Simulation summary

| formula | case | functional | remark | result |
|---|---|---|---|---|
| gaseous P(vinyl)2 | name: divinylphosphorus | ωB97M-V//ωB97X-D3(BJ) | - | E(cation//cation) − E(cation//neutral) -0.11 eV; E(anion, optimized) − E(anion, neutral geometry) -0.08 eV |
| gaseous SiEtF3 | name: ethyltrifluorosilane | ωB97M-V//ωB97X-D3(BJ) | - | E(cation//cation) − E(cation//neutral) -1.09 eV |
| gaseous Mn(allyl)2 | name: bis(allyl)manganese | ωB97M-V//ωB97X-D3(BJ) | a ground state's spin is unsure | E(cation, rearranged minimum) − E(cation, neutral geometry) -0.49 eV |
| gaseous MoCl3(NMe2) | name: trichloro(dimethylamido)molybdenum | ωB97M-V//ωB97X-D3(BJ) | - | E(cation//cation) − E(cation//neutral) -0.35 eV; E(anion, optimized) − E(anion, neutral geometry) -0.80 eV |
| gaseous SnH3 | name: tin trihydride | ωB97M-V//ωB97X-D3(BJ) | - | E(cation//cation) − E(cation//neutral) -0.81 eV; E(anion, optimized) − E(anion, neutral geometry) -0.52 eV |
| gaseous TiCl4(NH3) | name: amminetetrachlorotitanium | ωB97M-V//ωB97X-D3(BJ) | - | E(cation//cation) − E(cation//neutral) -1.05 eV; E(anion, optimized) − E(anion, neutral geometry) -0.54 eV |
| gaseous AlMe2(CH2tBu) | name: dimethyl(neopentyl)aluminium | ωB97M-V//ωB97X-D3(BJ) | - | E(cation//cation) − E(cation//neutral) -0.93 eV |
| gaseous NbMe | name: methylniobium | ωB97M-V//ωB97X-D3(BJ) | - | E(cation//cation) − E(cation//neutral) -0.05 eV |
| gaseous MoO2Cl(OEt) | name: chloro(ethoxo)dioxomolybdenum | ωB97M-V//ωB97X-D3(BJ) | the ion is at best metastable | E(cation//cation) − E(cation//neutral) -0.73 eV |
| gaseous Cu(PF3) | name: (trifluorophosphine)copper | ωB97M-V//ωB97X-D3(BJ) | - | E(cation//cation) − E(cation//neutral) -0.17 eV; E(anion, optimized) − E(anion, neutral geometry) -0.82 eV |
| gaseous CHF2CF2CH2F | name: 1,1,2,2,3-pentafluoropropane | ωB97M-V//ωB97X-D3(BJ) | - | E(cation//cation) − E(cation//neutral) -1.06 eV |
| gaseous SnPhCl3 | name: trichloro(phenyl)tin | ωB97M-V//ωB97X-D3(BJ) | - | E(cation//cation) − E(cation//neutral) -0.26 eV; E(anion, optimized) − E(anion, neutral geometry) -1.55 eV |
| gaseous SnCl4(NCMe) | name: (acetonitrile)tetrachlorotin | ωB97M-V//ωB97X-D3(BJ) | - | E(cation//cation) − E(cation//neutral) -1.20 eV; negative of the anion's reorganization energy from the neutral geometry (anion fragments into a loose complex) -1.84 eV |
| gaseous Ti(SMe)4 | name: tetrakis(methanethiolato)titanium | ωB97M-V//ωB97X-D3(BJ) | - | E(cation, rearranged minimum) − E(cation, neutral geometry) -0.64 eV; E(anion, optimized) − E(anion, neutral geometry) -0.55 eV |
| gaseous Ni(PF3)3 | name: tris(trifluorophosphine)nickel | ωB97M-V//ωB97X-D3(BJ) | - | E(cation//cation) − E(cation//neutral) -0.91 eV; E(anion, optimized) − E(anion, neutral geometry) -0.43 eV |
| gaseous Co(O)H | name: hydridooxocobalt | ωB97M-V//ωB97X-D3(BJ) | - | E(cation, rearranged minimum) − E(cation, neutral geometry) -4.75 eV; E(anion, optimized) − E(anion, neutral geometry) -0.03 eV |
| gaseous La(SMe)3 | name: tris(methanethiolato)lanthanum | ωB97M-V//ωB97X-D3(BJ) | - | E(cation//cation) − E(cation//neutral) -0.92 eV; E(anion, optimized) − E(anion, neutral geometry) -0.09 eV |
| gaseous c-C4F8 | name: octafluorocyclobutane | ωB97M-V//ωB97X-D3(BJ) | - | E(cation//cation) − E(cation//neutral) -0.71 eV |
| gaseous SnMe3I | name: iodotrimethyltin | ωB97M-V//ωB97X-D3(BJ) | - | E(cation//cation) − E(cation//neutral) -0.33 eV |
| gaseous GaMe(OH) | name: hydroxo(methyl)gallium | ωB97M-V//ωB97X-D3(BJ) | - | E(cation//cation) − E(cation//neutral) -1.07 eV; E(anion, optimized) − E(anion, neutral geometry) -0.33 eV |
| gaseous SnMe3(vinyl) | name: trimethyl(vinyl)tin | ωB97M-V//ωB97X-D3(BJ) | - | E(cation//cation) − E(cation//neutral) -0.82 eV |
| gaseous Rh(allyl) | name: (allyl)rhodium | ωB97M-V//ωB97X-D3(BJ) | - | E(cation//cation) − E(cation//neutral) -0.13 eV |
| gaseous Mg(CF3)Cl | name: chloro(trifluoromethyl)magnesium | ωB97M-V//ωB97X-D3(BJ) | - | E(cation//cation) − E(cation//neutral) -1.10 eV; E(anion, optimized) − E(anion, neutral geometry) -0.70 eV |
| gaseous TiF4(CO) | name: carbonyltetrafluorotitanium | ωB97M-V//ωB97X-D3(BJ) | DFT may falsely share the charge between the ion's pieces | ΔE for relaxation of the cation from the neutral geometry to a weakly bound fragment complex -1.75 eV |
| gaseous PCl2Br | name: bromodichlorophosphine | ωB97M-V//ωB97X-D3(BJ) | - | E(cation//cation) − E(cation//neutral) -0.59 eV |
| gaseous IrH2Cl | name: chlorodihydridoiridium | ωB97M-V//ωB97X-D3(BJ) | - | E(cation//cation) − E(cation//neutral) -0.24 eV; E(anion, optimized) − E(anion, neutral geometry) -1.02 eV |
| gaseous Ir(Me-amd)(cod) | name: (1,5-cyclooctadiene)(N,N'-dimethylacetamidinato)iridium | ωB97M-V//ωB97X-D3(BJ) | - | E(cation//cation) − E(cation//neutral) -0.30 eV |
| gaseous GeH2(vinyl) | name: dihydrido(vinyl)germanium | ωB97M-V//ωB97X-D3(BJ) | - | E(cation//cation) − E(cation//neutral) -0.78 eV; E(anion, optimized) − E(anion, neutral geometry) -0.58 eV |
| gaseous Y(SiH3)3 | name: tris(silyl)yttrium | ωB97M-V//ωB97X-D3(BJ) | - | E(cation, rearranged minimum) − E(cation, neutral geometry) -2.22 eV; E(anion, optimized) − E(anion, neutral geometry) -0.16 eV |
| gaseous Nb(OEt)4 | name: tetraethoxoniobium | ωB97M-V//ωB97X-D3(BJ) | - | E(cation//cation) − E(cation//neutral) -1.29 eV |
| gaseous Sn(NEtMe)3 | name: tris(ethylmethylamido)tin | ωB97M-V//ωB97X-D3(BJ) | the ion is at best metastable | E(cation//cation) − E(cation//neutral) -0.69 eV |
| gaseous Cu(acac)(OH2) | name: (acetylacetonato)(aqua)copper | ωB97M-V//ωB97X-D3(BJ) | a structure keeps a stray imaginary mode | E(cation//cation) − E(cation//neutral) -0.67 eV |